Calculated properties

With DFT (PBEsol), we obtain for polar orthorhombic (Pca21) ZrO2 with Ge on 6.25% of the cation sites ((001) thin film, in-plane biaxial strain 0%, one Zr30Ge2O64 quasirandom supercell, homogeneous ferroelectric switching along the polar/spacer layer-exchange path) (remark: not checked against measurements) a switching barrier of 17.6 meV per formula unit, an energy of the reversed state relative to the start, with the dopants left in place of 0.0 meV per formula unit and a spontaneous polarization (half the charge switched along c) of 44.5 μC/cm².

Calculations on Sc-doped wurtzite AlN with Sc on 8.33% of cation sites (zero pressure, single Al44Sc4N48 SQS realization, lowest switching path found with all atoms free to move independently, 48 f.u.) with r2SCAN meta-GGA (remark: not checked against measurements) yield a switching barrier of 79.6 meV per formula unit.

Calculations on polar orthorhombic (Pca21) Hf0.5Zr0.5O2 with Ce on 25% of the cation sites (zero pressure, single Hf12Zr12Ce8O64 SQS realization, lowest switching path found with all atoms free to move independently, 32 f.u.) with HSE06 on r2SCAN+rVV10 geometries (remark: not checked against measurements; the saddle is unconfirmed) yield a switching barrier of 11.6 meV per formula unit.

Calculations on polar orthorhombic (Pca21) HfO2 with Y on 6.25% of the cation sites, compensating vacancies on 1.56% of the O sites and uncompensated vacancies on 1.56% of the O sites (stress-free, one quasi-random Hf30Y2O62 cell, uniform polarization reversal with the polar and spacer layers swapping roles) with DFT (PBEsol) (remark: not checked against measurements) yield a switching barrier of 60.5 meV per formula unit, an energy of the reversed state relative to the start, with the dopants left in place of 8.4 meV per formula unit and a spontaneous polarization (half the charge switched along c) of 53.1 μC/cm².

Calculations on polar orthorhombic (Pca21) Hf0.5Zr0.5O2 with Ce on 6.25% of the cation sites ((111) thin film, in-plane biaxial strain -3%, one Hf15Zr15Ce2O64 quasirandom supercell, homogeneous ferroelectric switching along the polar/spacer layer-exchange path) with DFT (PBEsol) (remark: not checked against measurements) yield a switching barrier of 16.1 meV per formula unit, an energy of the reversed state relative to the start, with the dopants left in place of -1.4 meV per formula unit and a spontaneous polarization (half the charge switched along c) of 54.6 μC/cm².

Calculations on polar orthorhombic (Pca21) ZrO2 with Gd on 6.25% of the cation sites, Ge on 3.12% of the cation sites and compensating vacancies on 1.56% of the O sites (stress-free, one quasi-random Zr29Gd2GeO63 cell, uniform polarization reversal with oxygen crossing the cation planes, through Pbcm) with r2SCAN meta-GGA (remark: not checked against measurements) yield a switching barrier of 135.6 meV per formula unit, an energy of the reversed state relative to the start, with the dopants left in place of 9.5 meV per formula unit and a spontaneous polarization (half the charge switched along c) of 71.3 μC/cm².

Calculations on polar orthorhombic (Pca21) Hf0.5Zr0.5O2 with Ti on 18.8% of the cation sites (stress-free, single Hf13Zr13Ti6O64 special quasirandom structure, collective polarization reversal through the nonpolar tetragonal intermediate) with DFT-LDA (remark: not checked against measurements; the tetragonal structure is distorted) yield a switching barrier of 54.3 meV per formula unit, an energy of the reversed state relative to the start, with the dopants left in place of -1.3 meV per formula unit and a spontaneous polarization (half the charge switched along c) of 58.3 μC/cm².

Calculations on wurtzite Al0.67Sc0.33N doped with Si (6.25% of cation sites), charge-compensated by cation vacancies (2.08% of cation sites) (zero pressure, single Al28Sc16Si3N48 SQS realization, uniform (no nucleation or domain walls) switching through the layered hexagonal structure) with r2SCAN meta-GGA (remark: not checked against measurements) yield a switching barrier of 123.4 meV per formula unit, an energy of the reversed state relative to the start, with the dopants left in place of -3.0 meV per formula unit and a spontaneous polarization (half the charge switched along c) of 112.7 μC/cm².

With r2SCAN+rVV10, we obtain for Gd–Si co-doped polar o-phase ZrO2 (Pca2_1) with Gd on 12.5% and Si on 6.25% of cation sites, compensated by vacancies on 3.12% of O sites (zero pressure, single Zr26Gd4Si2O62 SQS realization, lowest switching path found with all atoms free to move independently, 32 f.u.) (remark: not checked against measurements; the polar phase is strongly distorted; may be too low) a switching barrier of 71.7 meV per formula unit.

Calculations on Pca2₁ ZrO2 with 6.25% Sc on cation sites, compensated by vacancies on 1.56% of O sites (stress-free, single Zr30Sc2O63 special quasirandom structure, collective polarization reversal through the Pbcm intermediate with oxygen crossing the cation planes) with HSE06 on r2SCAN+rVV10 geometries (remark: not checked against measurements) yield a switching barrier of 162.7 meV per formula unit.

Calculations on Pca2₁ ZrO2 with 3.12% Mg on cation sites, compensated by vacancies on 1.56% of O sites ((111) thin film, in-plane biaxial strain 0%, one Zr31MgO63 quasirandom supercell, homogeneous ferroelectric switching along the polar/spacer layer-exchange path) with r2SCAN meta-GGA (remark: not checked against measurements) yield a switching barrier of 41.0 meV per formula unit, an energy of the reversed state relative to the start, with the dopants left in place of 19.0 meV per formula unit and a spontaneous polarization (half the charge switched along c) of 47.6 μC/cm².

Calculations on Pca2₁ ZrO2 with 9.38% Mg on cation sites, compensated by vacancies on 4.69% of O sites (stress-free, single Zr29Mg3O61 special quasirandom structure, collective polarization reversal through the Pbcm intermediate with oxygen crossing the cation planes) with r2SCAN meta-GGA (remark: not checked against measurements; a more distorted form of the stress-free polar phase is lower) yield a switching barrier of 150.4 meV per formula unit, an energy of the reversed state relative to the start, with the dopants left in place of 31.3 meV per formula unit and a spontaneous polarization (half the charge switched along c) of 73.3 μC/cm².

With DFT-LDA, we obtain for Pca2₁ ZrO2 with Ce on 6.25% of cation sites, the dopants filling neighbouring cation planes one after another along b (uniform P → −P switching, polar ↔ spacer layer conversion, unstressed Zr30Ce2O64 cell) (remark: not checked against measurements) a switching barrier of 28.7 meV per formula unit, an energy of the reversed state relative to the start, with the dopants left in place of -0.2 meV per formula unit and a spontaneous polarization (half the charge switched along c) of 53.5 μC/cm².

Calculations on calcium- and zirconium-codoped wurtzite Al0.75Sc0.25N, with 2.08% and 2.08% of cation sites occupied, respectively (zero pressure, single Al34Sc12ZrCaN48 SQS realization, uniform (no nucleation or domain walls) switching through the layered hexagonal structure) with DFT (PBEsol) (remark: not checked against measurements) yield a switching barrier of 83.3 meV per formula unit, an energy of the reversed state relative to the start, with the dopants left in place of 8.9 meV per formula unit and a spontaneous polarization (half the charge switched along c) of 112.8 μC/cm².

With DFT-LDA, we obtain for polar orthorhombic (Pca21) HfO2 with Si on 6.25% of the cation sites, with the dopants filling adjacent cation planes in turn, normal to the polar phase's c axis (stress-free, Hf30Si2O64 cell, uniform polarization reversal through the tetragonal structure) (remark: not checked against measurements; the tetragonal structure is distorted) a switching barrier of 23.8 meV per formula unit, an energy of the reversed state relative to the start, with the dopants left in place of 0.0 meV per formula unit and a spontaneous polarization (half the charge switched along c) of 49.1 μC/cm².

With HSE06 on r2SCAN+rVV10 geometries, we obtain for polar orthorhombic (Pca21) ZrO2 ((001) film, ε_biax = 0%, homogeneous ferroelectric switching, layer-swapping path (polar to spacer, spacer to polar)) (remark: not checked against measurements) a switching barrier of 42.4 meV per formula unit.